Computed values

| formula | system | functional | remark | initial-state gallium 1s core-electron binding energy minus its mean value in the film without defects [eV] | initial-state Ga 1s core-level binding energy shift relative to the same atom in the defect-free structure [eV] |
|---|---|---|---|---|---|
| a-InGaZnO (In:Ga:Zn = 2:1:2) | Ga atom (bonded to 5 O; 3.19 Å from the defect) at interstitial H (charge -1; as a hydroxyl; nearest metals Ga at 2.3 Å, Ga at 2.5 Å, Ga at 2.6 Å, Zn at 2.6 Å and In at 2.6 Å) | r²SCAN | not checked against measurements; a learned potential made the glass; metals trap two of the electrons, and in HSE06 such forms are almost never as stable as charge +1; includes a lasting rearrangement of the glass; without the cell's charged background, about 0.2 eV higher per unit of positive charge; with the core hole its sign may differ | -0.18 | -0.11 |
| amorphous In-Ga-Zn oxide (In:Ga:Zn = 3:2:1) | Ga atom (with a share of the trapped electrons; neighbours O at 1.85, 1.94, 2.00 and 2.08 Å; nearest metal In at 2.89 Å; 1.77 Å from the defect) at an O vacancy (charge 0; the missing O was bonded to 2 In, 1 Ga and 1 Zn; nearest metals In at 1.7 Å, Ga at 1.8 Å, Zn at 2.2 Å, In at 2.4 Å and In at 3.4 Å) | r²SCAN | not checked against measurements; a learned potential made the glass; with the core hole its sign may differ | 0.39 | 0.28 |